- Ti2MoFe4Sn (P4/mmm): r2SCAN theoretical density 7.93 g/cm³, energy relative to competing phases 158 meV atom⁻¹, crystal binding energy relative to isolated atoms 4.64 eV/atom, N(EF) 0.73 per eV per atom
- Cu5O4 (P-1): r2SCAN+U theoretical density 6.49 g/cm³
- Mg2CoSe3 (P-3m1): r2SCAN+rVV10 theoretical density 4.94 g/cm³, energy relative to competing phases 93 meV atom⁻¹, crystal binding energy relative to isolated atoms 3.78 eV/atom
- TlCoO2 (Cmc21): r2SCAN theoretical density 6.74 g/cm³, energy relative to competing phases 99 meV atom⁻¹, crystal binding energy relative to isolated atoms 4.11 eV/atom
- NiSc2Se5 (Cm): r2SCAN+rVV10 theoretical density 5.26 g/cm³, energy relative to competing phases 63 meV atom⁻¹, crystal binding energy relative to isolated atoms 4.66 eV/atom, N(EF) 0.18 per eV per atom
- Ca3Ti2VN6 (P-1): r2SCAN theoretical density 3.71 g/cm³, energy relative to competing phases 46 meV atom⁻¹, crystal binding energy relative to isolated atoms 5.62 eV/atom
- MnInAs (P4/nmm): r2SCAN theoretical density 5.67 g/cm³, crystal binding energy relative to isolated atoms 3.04 eV/atom, N(EF) 0.16 per eV per atom
- Pb2ScRuO6 (C2/m): r2SCAN theoretical density 8.47 g/cm³, energy relative to competing phases 21 meV atom⁻¹, crystal binding energy relative to isolated atoms 5.17 eV/atom
- BiCu4O3 (P4/nbm): r2SCAN+rVV10 theoretical density 8.30 g/cm³, energy relative to competing phases 246 meV atom⁻¹, crystal binding energy relative to isolated atoms 3.94 eV/atom, N(EF) 0.42 per eV per atom
- Te4SO4 (P1), ISPIN = 1: r2SCAN+rVV10 theoretical density 5.58 g/cm³, crystal binding energy relative to isolated atoms 3.39 eV/atom, N(EF) 0.224 per eV per atom
- W4B (Cmcm): r2SCAN theoretical density 18.08 g/cm³, energy relative to competing phases 16 meV atom⁻¹, crystal binding energy relative to isolated atoms 7.76 eV/atom, N(EF) 0.39 per eV per atom
- HeBa3C6 (R-3m): r2SCAN theoretical density 4.77 g/cm³, crystal binding energy relative to isolated atoms 4.81 eV/atom, N(EF) 0.297 per eV per atom